Calculated properties

Ti₃Pd₂PtGe₂Si (Amm2, orthorhombic) by HSE12s (remark: doubtful: the average over energy may be far from the value at the Fermi level itself, and can even change the other way) -> density of states within about 0.4 eV of the Fermi energy 0.400 states/eV per atom
MnAu₁₂Ag₃ (P4/mmm, tetragonal) by optB86b-vdW (remark: doubtful) -> density of states within about 0.4 eV of the Fermi energy 0.354 states/eV per atom
MnPt₂Ag (P2/m, monoclinic), copper replacing platinum (Cu_Pt), 1 in every 16 substituted by r²SCAN+rVV10 -> density of states within about 0.4 eV of the Fermi energy 0.461 states/eV per atom, total spin moment ms of the cell 0.000 μB, maximum spin magnetic moment on a single atom 4.079 μB
MgHfPt₂Bi₂ (I-42d, tetragonal) by DFT-r2SCAN -> density of states within about 0.4 eV of the Fermi energy 0.097 states/eV per atom
PtIn₅ (Fmmm, orthorhombic), zinc replacing indium (Zn_In) (site 2 of 3), 1 in every 20 substituted by BLYP -> density of states within about 0.4 eV of the Fermi energy 0.279 states/eV per atom
NbMnAu₂ (P4/mmm, tetragonal), neutral native niobium interstitial (Nbᵢ), 32 atoms per supercell by DFT-PBEsol (remark: doubtful) -> density of states within about 0.4 eV of the Fermi energy 0.761 states/eV per atom, degree of spin polarisation around EF -2.95 %, total spin moment ms of the cell 3.729 μB, maximum spin magnetic moment on a single atom 3.686 μB
filled β-manganese Mo₃Co₂N, neutral nitrogen vacancy (V_N), 24 atoms per supercell by mTASK -> density of states within about 0.4 eV of the Fermi energy 0.790 states/eV per atom, degree of spin polarisation around EF -33.80 %, total spin moment ms of the cell 13.86 μB, maximum spin magnetic moment on a single atom 1.975 μB
CsCl-type PdAl, gallium replacing palladium (Ga_Pd), 6.25% Ga-doped by DFT-PBEsol -> density of states within about 0.4 eV of the Fermi energy 0.303 states/eV per atom
HfZrTaSi6 (P2) by DFT-r2SCAN -> density of states within about 0.4 eV of the Fermi energy 0.260 states/eV per atom
Pt₃Ag (I4/mmm, tetragonal), lead replacing silver (Pb_Ag), 11.1% Pb-doped by DFT-PBEsol -> density of states within about 0.4 eV of the Fermi energy 1.083 states/eV per atom
MgLaZn2In (I-4m2), neutral Zn-on-Mg antisite, 25-atom cell by r²SCAN+SOC -> density of states within about 0.4 eV of the Fermi energy 0.489 states/eV per atom
PtAu₂₀Cu₁₄ (R3, rhombohedral) by r²SCAN+SOC -> density of states within about 0.4 eV of the Fermi energy 0.305 states/eV per atom
IrAl3 (P63/mmc), Cd substituting for Ir, 25% Cd by MVS (remark: doubtful: the cells may differ in a second way, such as a distortion that only some of them made, so their differences needn't come from the stated change) -> density of states within about 0.4 eV of the Fermi energy 0.207 states/eV per atom
PuSb₂ (110) surface (Cmce, orthorhombic), film thickness 8.6 Å by DFT-PBEsol -> density of states within about 0.4 eV of the Fermi energy 2.462 states/eV per atom, degree of spin polarisation around EF 86.52 %, maximum spin magnetic moment on a single atom 5.061 μB
Ti₂Pt₂Se₇Te (Pm, monoclinic), neutral selenium vacancy (V_Se) (site 6 of 7), 24 atoms per supercell by DFT-HSE06 -> density of states within about 0.4 eV of the Fermi energy 0.247 states/eV per atom
ScAgGa (P31m, trigonal) by vdW-DF-C09 -> density of states within about 0.4 eV of the Fermi energy 0.499 states/eV per atom
RhBi2 (P-1), neutral O interstitial, 24-atom cell by optB88-vdW -> density of states within about 0.4 eV of the Fermi energy 0.420 states/eV per atom
La5Tl3 (C2/c) by DFT (LDA) -> density of states within about 0.4 eV of the Fermi energy 1.131 states/eV per atom
Ti2NbCN2 (I4/mmm), neutral Ti vacancy, 30-atom cell by DFT-r2SCAN -> density of states within about 0.4 eV of the Fermi energy 0.305 states/eV per atom
TiV5S6 (P-31m) by DFT (LDA) -> density of states within about 0.4 eV of the Fermi energy 0.791 states/eV per atom
hexagonal Ni₃In, molybdenum replacing indium (Mo_In), 1 in every 6 substituted by DFT-PBEsol -> density of states within about 0.4 eV of the Fermi energy 1.123 states/eV per atom, total spin moment ms of the cell 0.000 μB, maximum spin magnetic moment on a single atom 0.000 μB
Ce5Fe2B6 (R-3m), neutral Ce vacancy (14-fold site), 52-atom cell by DFT-r2SCAN (remark: doubtful: this method may have relaxed the cell to another structure than the given one) -> density of states within about 0.4 eV of the Fermi energy 1.090 states/eV per atom
Y₃Ru₂Au (P4/mmm, tetragonal), cadmium replacing gold (Cd_Au), 1 in every 4 substituted by DFT (LDA) -> density of states within about 0.4 eV of the Fermi energy 0.545 states/eV per atom
MgInAl (P4/nmm, tetragonal), neutral aluminum-on-indium antisite (Al_In), 54 atoms per supercell by DFT-PBEsol (remark: doubtful) -> density of states within about 0.4 eV of the Fermi energy 0.479 states/eV per atom